orthorhombic CuAsTe₃ (110) [Cmc2₁], t_film = 12.4 Å by DFT-LDA → CBM depth below vacuum 4.54 eV
monoclinic MnTe₂S₆ [C2/m], neutral native tellurium interstitial, 27-atom supercell by DFT-LDA (remark: doubtful: the moment doesn't fit the electron count, so bands are partly filled on this k-mesh) → total magnetic moment per cell 8.706 μ_B, largest on-site spin moment 3.221 μ_B
tetragonal AlZnIr₂Mn₂Ti₂ [P-4m2] by PBEsol+DMFT → largest lasting magnetic moment of any d shell in the paramagnetic regime 2.374 μ_B, max. d-shell μ_inst 2.869 μ_B
La2W3O12 [C2/c], Cr substituting for W (4-fold site), 1 in 6 by HSE06 hybrid DFT → energy of substitution 2.89 eV
Sc4BiSe3 [Pmmm], neutral Se vacancy (site 1 of 2), 32-atom cell, from the pure elements by DFT (PBEsol) → formation enthalpy 3.96 eV
cubic ordered LiCl₀.₇₅Br₀.₂₅ [Pm-3m], neutral missing lithium atom (next to 6 Cl), 32-atom supercell, referenced to the pure elements by HSE06 hybrid DFT (remark: doubtful: it includes the strain energy of another functional's geometry) → formation enthalpy 5.53 eV
monoclinic Ti₃HfMg₂O₁₀ [Cm], vanadium dopant on a titanium site (site 3 of 3), dopant: V, 11.1% by DFT (PBEsol) → total magnetic moment per cell 1 μ_B, largest on-site spin moment 0.713 μ_B
rhombohedral CrTi₃CN₃ [R3m], neutral missing nitrogen atom (site 2 of 3), 32-atom supercell by BEEF-vdW → electronic DOS in a window of about ±0.4 eV centered on the Fermi energy 0.381 states/eV per atom, spin polarization near the Fermi level -5.31 %, total magnetic moment per cell 7.796 μ_B, largest on-site spin moment 2.335 μ_B